Relaxed structures from a DFT study of the aqueous equilibrium [Ce(H2O)8]³⁺ + C2H3O3⁻ ⇌ [Ce(C2H3O3)(H2O)7]²⁺ + H2O; ligand, in any protonation state: glycolate

They can include metastable forms and fragments. Learned potentials proposed many of the starting structures.

A dissolved species (2 C, 1 Ce, 15 H and 9 O atoms, charge +2, doublet), relaxed in B3LYP-D4 in a continuum of water:
27
pbc="F F F"
Ce 0.582 0.376 0.685
O -1.606 -1.072 -2.006
C -2.817 -1.31 -1.289
C -2.693 -0.976 0.197
O -1.585 -0.522 0.638
O -3.702 -1.173 0.896
H -3.109 -2.37 -1.37
H -3.635 -0.697 -1.702
O 0.786 -1.688 -0.812
O 1.5 -1.451 2.218
O 2.007 1.629 2.424
O -0.813 2.36 1.501
O 2.731 0.91 -0.601
O -0.268 1.268 -1.543
H -1.733 -1.333 -2.932
H -0.042 -1.643 -1.347
H 1.518 -1.712 -1.447
H 2.247 -1.243 2.801
H 1.711 -2.31 1.817
H 2.934 1.365 2.54
H 2.019 2.599 2.377
H -0.4 3.238 1.527
H -1.671 2.488 1.064
H 2.894 0.421 -1.423
H 3.564 0.869 -0.103
H -0.811 0.518 -1.887
H 0.393 1.46 -2.225

A dissolved species (2 C, 1 Ce, 13 H and 8 O atoms, charge +2, doublet), relaxed in B3LYP-D4 in a continuum of water:
24
pbc="F F F"
Ce 0.053 -1.14 0.017
O 0.146 2.501 0.591
C -1.24 2.82 0.705
C -2.138 1.593 0.558
O -1.598 0.454 0.336
O -3.36 1.779 0.661
H -1.451 3.271 1.689
H -1.534 3.542 -0.074
O -1.713 -2.916 0.451
O 0.864 0.773 -1.401
O 1.024 0.253 1.88
O 0.08 -2.176 -2.292
O 2.398 -2.136 0.112
H 0.663 3.316 0.694
H -1.537 -3.837 0.196
H -2.622 -2.733 0.164
H 1.804 0.801 -1.638
H 0.696 1.553 -0.819
H 0.802 1.171 1.59
H 1.982 0.233 2.025
H 0.049 -3.143 -2.374
H 0.727 -1.874 -2.95
H 2.807 -2.444 -0.713
H 3.097 -1.662 0.591

A dissolved species (2 C, 1 Ce, 13 H and 8 O atoms, charge +2, doublet), relaxed in B3LYP-D4 in a continuum of water:
24
pbc="F F F"
Ce 0.198 -0.955 -0.651
O -0.16 1.871 1.71
C 0.654 1.448 2.804
C 1.319 0.096 2.554
O 1.107 -0.505 1.445
O 2.042 -0.346 3.461
H 0.048 1.355 3.72
H 1.453 2.182 2.995
O -1.767 -0.027 0.603
O -0.839 -3.266 -0.629
O -1.546 -0.523 -2.455
O 0.798 1.493 -0.831
O 1.764 -0.945 -2.657
H -0.548 2.734 1.926
H -2.521 0.322 0.103
H -1.378 0.735 1.099
H -1.204 -3.631 -1.451
H -0.375 -4.001 -0.196
H -2.244 0.127 -2.272
H -1.216 -0.309 -3.343
H 0.35 2.031 -1.503
H 0.513 1.847 0.046
H 1.9 -0.109 -3.133
H 1.654 -1.623 -3.343

A dissolved species (2 C, 1 Ce, 13 H and 8 O atoms, charge +2, doublet), relaxed in B3LYP-D4 in a continuum of water:
24
pbc="F F F"
Ce 0.029 -1.003 -0.581
O -0.338 1.887 1.725
C 0.7 1.636 2.671
C 1.495 0.373 2.347
O 1.176 -0.315 1.317
O 2.423 0.084 3.12
H 0.278 1.514 3.682
H 1.41 2.479 2.695
O -1.848 -0.245 0.932
O 0.286 -3.513 -0.817
O -1.918 -0.723 -2.185
O 0.262 1.495 -0.911
O 1.506 -0.811 -2.621
H -0.796 2.706 1.974
H -1.477 0.576 1.337
H -2.692 0.007 0.525
H -0.003 -3.937 -1.642
H 1.134 -3.93 -0.592
H -2.631 -0.109 -1.941
H -1.714 -0.531 -3.114
H -0.357 1.931 -1.517
H 0.061 1.844 -0.009
H 1.602 0.05 -3.06
H 1.411 -1.463 -3.334

A dissolved species (2 C, 1 Ce, 17 H and 10 O atoms, charge +2, doublet), relaxed in B3LYP-D4 in a continuum of water:
30
pbc="F F F"
Ce -0.242 0.563 0.186
O 1.714 -2.562 -0.383
C 0.674 -3.421 -0.81
C -0.746 -2.854 -0.691
O -0.889 -1.653 -0.282
O -1.687 -3.605 -1.008
H 0.72 -4.333 -0.195
H 0.817 -3.726 -1.862
O 1.748 0.024 -1.436
O 0.753 2.119 2.012
O -1.232 0.625 -2.207
O -1.695 -0.045 2.249
O 0.41 2.82 -0.942
O -2.345 2.065 0.297
O 1.319 -0.852 1.676
H 1.743 -1.762 -0.95
H 1.571 0.219 -2.371
H 2.609 0.43 -1.243
H 0.436 3.036 2.024
H 0.671 1.805 2.927
H -1.551 1.483 -2.527
H -1.961 0.003 -2.365
H -1.959 0.68 2.839
H -1.292 -0.712 2.827
H 1.323 2.857 -1.268
H 0.302 3.617 -0.399
H -2.593 2.411 1.169
H -2.326 2.837 -0.29
H 2.163 -0.461 1.951
H 1.546 -1.605 1.073

A dissolved species (2 C, 1 Ce, 15 H and 9 O atoms, charge +2, doublet), relaxed in B3LYP-D4 in a continuum of water:
27
pbc="F F F"
Ce 0.103 -0.437 0.032
O -0.476 2.054 0.235
C -1.617 2.607 -0.414
C -2.257 1.547 -1.307
O -1.731 0.38 -1.286
O -3.241 1.874 -1.991
H -2.366 2.938 0.325
H -1.334 3.472 -1.035
O 0.097 -1.919 -2.088
O -0.733 -2.77 0.769
O 2.246 -1.924 0.15
O -1.64 -0.17 1.921
O 1.782 0.805 -1.443
O 1.614 0.499 1.9
H 3.062 -1.514 -0.178
H 0.966 -2.182 -2.43
H -0.712 -2.967 1.72
H 2.325 -0.096 2.187
H 2.645 0.394 -1.609
H -1.523 -0.661 2.749
H -0.107 2.678 0.878
H -0.308 -3.529 0.34
H 2.202 -2.789 -0.289
H 1.975 1.722 -1.189
H 1.154 0.759 2.715
H -0.369 -1.527 -2.845
H -1.758 0.757 2.183

A dissolved species (2 C, 1 Ce, 13 H and 8 O atoms, charge +2, doublet), relaxed in B3LYP-D4 in a continuum of water:
24
pbc="F F F"
Ce -0.414 0.337 0.004
O 1.538 -1.08 -0.791
C 2.821 -0.99 -0.175
C 2.841 0.204 0.774
O 1.736 0.835 0.927
O 3.908 0.487 1.342
H 3.039 -1.902 0.405
H 3.61 -0.861 -0.934
O -1.127 -0.636 -2.239
O -0.993 -1.887 1.096
O -1.107 1.106 2.331
O 0.091 2.485 -1.269
O -2.868 1.037 -0.257
H -0.475 0.956 3.052
H 0.743 3.094 -0.884
H -3.451 0.571 -0.877
H -2.013 -1.028 -2.312
H -1.837 -1.963 1.57
H 1.443 -1.916 -1.274
H -3.411 1.226 0.526
H -0.527 -1.262 -2.677
H -1.971 0.83 2.677
H -0.647 3.043 -1.564
H -0.929 -2.686 0.548

A dissolved species (2 C, 1 Ce, 17 H and 10 O atoms, charge +2, doublet), relaxed in B3LYP-D4 in a continuum of water:
30
pbc="F F F"
Ce 0.547 0.338 -0.545
O -3.71 -1.902 2.797
C -3.461 -1.1 1.658
C -1.972 -0.912 1.404
O -1.643 -0.194 0.41
O -1.162 -1.48 2.181
H -3.901 -1.556 0.754
H -3.917 -0.102 1.779
O 0.923 0.404 2.039
O 3.066 -0.159 -0.301
O -0.022 -1.166 -2.543
O 1.747 1.432 -2.575
O -1.204 1.67 -1.9
O 0.915 2.774 0.156
O 0.778 -2.128 0.226
H -2.835 -2.173 3.133
H 0.302 -0.299 2.335
H 1.803 0.115 2.327
H 3.68 0.564 -0.505
H 3.347 -0.501 0.563
H 0.463 -2.003 -2.623
H -0.015 -0.772 -3.43
H 2.2 0.814 -3.17
H 2.411 2.104 -2.352
H -1.993 1.952 -1.411
H -0.887 2.461 -2.363
H 1.491 2.938 0.919
H 1.185 3.416 -0.52
H 0.205 -2.148 1.024
H 1.661 -2.388 0.533

A dissolved species (2 C, 1 Ce, 19 H and 11 O atoms, charge +2, doublet), relaxed in B3LYP-D4 in a continuum of water:
33
pbc="F F F"
Ce -0.402 -0.65 0.148
O 2.314 2.008 -1.199
C 2.005 2.99 -0.207
C 1.004 2.403 0.786
O 1.058 1.148 0.983
O 0.189 3.17 1.344
H 1.575 3.891 -0.671
H 2.912 3.28 0.352
O 0.725 -2.897 0.819
O -2.673 -0.479 -1.163
O -0.184 0.956 -1.884
O -1.9 1.281 1.09
O -0.107 -0.743 2.759
O -2.193 -2.255 1.182
O 2.045 -0.789 -0.801
O -0.484 -2.264 -1.903
H 2.98 2.364 -1.808
H 0.183 -3.691 0.686
H 1.552 -3.068 0.342
H -3.13 -1.317 -1.338
H -3.317 0.07 -0.688
H -0.854 1.652 -1.964
H 0.684 1.417 -1.853
H -2.402 1.051 1.887
H -1.302 2.018 1.358
H 0.364 -1.544 3.037
H 0.512 -0.012 2.922
H -2.112 -2.381 2.141
H -3.11 -1.972 1.039
H 2.301 0.153 -0.909
H 2.116 -1.183 -1.684
H -0.669 -1.825 -2.748
H 0.322 -2.783 -2.055

A dissolved species (2 C, 1 Ce, 17 H and 10 O atoms, charge +2, doublet), relaxed in B3LYP-D4 in a continuum of water:
30
pbc="F F F"
Ce -0.388 0.028 -0.629
O 1.534 -0.295 2.642
C 2.268 0.929 2.654
C 1.997 1.785 1.417
O 1.179 1.359 0.538
O 2.608 2.867 1.349
H 2.002 1.527 3.541
H 3.351 0.727 2.691
O -2.087 -0.189 -2.617
O 1.384 -1.634 0.258
O 0.874 -1.028 -2.621
O -2.289 1.689 -0.135
O -1.076 -0.231 1.833
O -1.523 -2.288 -0.503
O -0.006 1.989 -2.279
H 1.748 -0.798 3.444
H -2.248 -1.088 -2.942
H -2.967 0.182 -2.448
H 1.564 -1.294 1.166
H 1.112 -2.559 0.365
H 1.171 -1.946 -2.511
H 0.431 -1.001 -3.484
H -2.845 2.005 -0.864
H -2.901 1.455 0.581
H -0.205 -0.264 2.296
H -1.532 -1.057 2.061
H -2.473 -2.324 -0.7
H -1.412 -2.778 0.327
H -0.134 1.811 -3.224
H 0.861 2.421 -2.212

A dissolved species (2 C, 1 Ce, 15 H and 9 O atoms, charge +2, doublet), relaxed in B3LYP-D4 in a continuum of water:
27
pbc="F F F"
Ce -0.76 0.089 0.021
O 4.414 0.828 -0.109
C 3.564 0.482 0.963
C 2.1 0.331 0.583
O 1.725 0.423 -0.618
O 1.266 0.102 1.517
H 3.633 1.282 1.717
H 3.876 -0.457 1.455
O -2.15 1.42 1.725
O -0.517 2.587 -0.493
O 0.106 -2.208 -0.758
O -0.948 0.275 -2.522
O -1.357 -1.509 1.969
O -2.974 -1.049 -0.613
H 4.437 0.099 -0.747
H -2.803 0.91 2.231
H -2.616 2.217 1.426
H -1.315 3.132 -0.579
H 0.044 2.824 -1.248
H 0.734 -2.18 -1.498
H -0.565 -2.861 -1.015
H -0.696 -0.513 -3.031
H -0.459 1.01 -2.925
H -0.584 -1.786 2.488
H -1.811 -2.334 1.732
H -3.094 -1.272 -1.55
H -3.249 -1.84 -0.122
